First-principles data

Calculations on the reaction Hf(NMe2)4 → C8H23HfN4* + H* (by C-H scission; Hf(NMe2)4 = tetrakis(dimethylamido)hafnium) at a full inhibitor layer of butylamine (bound by BuNH2 → C4H10N* + ½ H2; 6.1 per nm²), less one molecule per cell, on clean W(110) (1.48 nm² cell, gas at 10 Pa) with transition-state theory on rev-vdW-DF2//r2SCAN+rVV10 (remark: not checked against measurements; from a constrained structure, not a true saddle; with estimated vibrations) yield an Arrhenius activation energy referenced to the adsorbed state at 250 °C of 5.13 eV, a log10 of the rate constant from the adsorbed state in s⁻¹ at 250 °C of -40.9 and a log10 of the reaction probability at 250 °C of -56.1. With transition-state theory on optB88-vdW//r2SCAN+rVV10, we obtain for the reaction O-H* + SiH2I2 → O-SiH2I* + HI on amorphous SiO2 with 4.1 OH per nm² (1.45 nm² cell, gas at 10 Pa) (remark: r2SCAN+rVV10 missed its lab check on sticking probabilities; one patch of a glass that a learned potential made; the slab has a lower form) an Arrhenius activation energy referenced to the adsorbed state at 250 °C of 0.99 eV, a log10 of the rate constant from the adsorbed state in s⁻¹ at 250 °C of 2.0, a log10 of the backward rate constant (s⁻¹) at 250 °C of 1.9 and a log10 of the reaction probability at 250 °C of -7.1. Calculations on the reaction Ru(EtCp)2 → C14H17Ru* + H* (by C-H scission, on the surface's metal atoms; Ru(EtCp)2 = bis(ethylcyclopentadienyl)ruthenium) at a full inhibitor layer of trimethoxy(propyl)silane (bound by Si(nPr)(OMe)3 → SiC5H13O2* + CH3O*; 1.7 per nm²) on pristine (100) surface of TiN (1.78 nm² cell, gas at 10 Pa) with transition-state theory on r2SCAN+rVV10 (remark: not checked against measurements; from a constrained structure, not a true saddle; its electronic state is in doubt; other bonds change too; with estimated vibrations) yield an Arrhenius activation energy referenced to the adsorbed state at 250 °C of 1.95 eV, a log10(ν / s⁻¹) of the reaction out of the adsorbed state at 250 °C of 13.5 and a log10 of the rate constant from the adsorbed state in s⁻¹ at 250 °C of -5.3. With transition-state theory on HSE06-D3(BJ)//r2SCAN+rVV10, we obtain for the reaction O-H* + Ru(tmm)(CO)3 → O-Ru(CO)3(tmm·H)* (Ru(tmm)(CO)3 = tricarbonyl(trimethylenemethane)ruthenium) at a full inhibitor layer of (dimethylamino)trimethylsilane (bound by SiMe3(NMe2) + H* → SiC3H9* + C2H7N; 2.5 per nm²) on amorphous HfO2 with 6.7 OH/nm² (1.19 nm² cell, gas at 10 Pa) (remark: not checked against measurements; from a constrained structure, not a true saddle; one patch of a glass that a learned potential made; with estimated vibrations) an Arrhenius activation energy referenced to the adsorbed state at 250 °C of 2.25 eV, a log10 of the rate constant from the adsorbed state in s⁻¹ at 250 °C of -9.8, a log10 of the backward rate constant (s⁻¹) at 250 °C of 3.7 and a log10 of the site-normalised forward rate (s⁻¹) at 250 °C, reverse step neglected of -16.8. Calculations on the reaction [C5H7O2]* + Ru(tmm)(CO)3 → [C5H7O2]Ru(tmm)(CO)2* + CO (Ru(tmm)(CO)3 = tricarbonyl(trimethylenemethane)ruthenium) at a full inhibitor layer of acetylacetone (enol) (bound by Hacac + OH* → C5H7O2* + H2O; 3.6 per nm²) on amorphous Al2O3 with 7.2 OH/nm² (1.11 nm² cell, gas at 10 Pa) with transition-state theory on HSE06-D3(BJ)//r2SCAN+rVV10 (remark: not checked against measurements; an unconfirmed saddle; one patch of a glass that a learned potential made; the slab has a lower form; with estimated vibrations) yield an Arrhenius activation energy referenced to the adsorbed state at 250 °C of 1.83 eV, a log10 of the rate constant from the adsorbed state in s⁻¹ at 250 °C of -5.6, a log10 of the backward rate constant (s⁻¹) at 250 °C of 9.1 and a log10 of the reaction probability at 250 °C of -18.7. With transition-state theory on r2SCAN+rVV10, we obtain for the reaction Ru(tmm)(CO)3 → Ru(tmm)(CO)2* + CO (Ru(tmm)(CO)3 = tricarbonyl(trimethylenemethane)ruthenium) at a full inhibitor layer of dichlorodimethylsilane (bound by SiMe2Cl2 + H* → SiC2H6Cl* + HCl; 2.6 per nm²), less one molecule per cell, on amorphous Si3N4 with surface densities of 4.3 NH2 and 4.3 NH per nm² (1.16 nm² cell, gas at 10 Pa) (remark: not checked against measurements; an unconfirmed saddle; its edge-sharing tetrahedra may be unusually reactive; one patch of a glass that a learned potential made; the slab has a lower form; with estimated vibrations) an Arrhenius activation energy referenced to the adsorbed state at 250 °C of 1.84 eV, a log10(ν / s⁻¹) of the reaction out of the adsorbed state at 250 °C of 13.5, a log10 of the rate constant from the adsorbed state in s⁻¹ at 250 °C of -4.3, a log10 of the backward rate constant (s⁻¹) at 250 °C of 8.1 and a log10 of the reaction probability at 250 °C of -17.2. Calculations on the reaction WF6 → WF5* + F* on clean Mo(110) (1.12 nm² cell, gas at 10 Pa) with transition-state theory on r2SCAN+rVV10 (remark: this method missed its lab check on sticking probabilities; a higher saddle may lie on the way; a lower path may exist; the adsorbed molecule has a nearly broken bond) yield an Arrhenius activation energy referenced to the adsorbed state at 250 °C of 0.68 eV, a log10(ν / s⁻¹) of the reaction out of the adsorbed state at 250 °C of 12.7, a log10 of the rate constant from the adsorbed state in s⁻¹ at 250 °C of 6.2 and a log10 of the site-normalised forward rate (s⁻¹) at 250 °C, reverse step neglected of 4.1. Calculations on the reaction [C4H8O3P]H* + RuO4 → [C4H8O3P]ORuO2(OH)* at a full inhibitor layer of butylphosphonic acid (bound by BuPO3H2 → PC4H10O3* + ½ H2; 5.7 per nm²) on clean Ru(0001) (1.57 nm² cell, gas at 10 Pa) with transition-state theory on rev-vdW-DF2//r2SCAN+rVV10 (remark: not checked against measurements; each molecule is taken to wait as the bound ion; the adsorbed precursor is ionized, so this holds only at about one per cell; the reference layer relaxed to a lower form; with estimated vibrations) yield an Arrhenius activation energy referenced to the adsorbed state at 250 °C of 1.34 eV and a log10 of the rate constant from the adsorbed state in s⁻¹ at 250 °C of -1.5.